Computed values

## Ba2SrV2O8 in No. 166, compare: mixture
GGA-PBE results
volume in PBE: 15.84 Å³ per atom
formation energy in PBE: -2.875 eV per atom